Calculated properties

crystal  symmetry  system  method  result
orthorhombic ordered Mg0.4Cd0.6S0.6Se0.4  Imm2  uniaxially strained by -0.5% along [001]  HSE06  computed lowest direct bandgap 2.377 eV; strain energy -0.011 meV per atom; applied uniaxial stress (σ > 0 for tension) -0.143 GPa
monoclinic AlBi3Mo4N12  C2  -  B3PW91  computed lowest direct bandgap 2.182 eV
triclinic C34H44  P-1  under 0.5 GPa  HSE06+D3  computed lowest direct bandgap 2.151 eV; harmonic mean of the directional hole effective masses 6.168 mₑ
CdZn5Se4Te2  P31m  -  HSE06  computed lowest direct bandgap 1.873 eV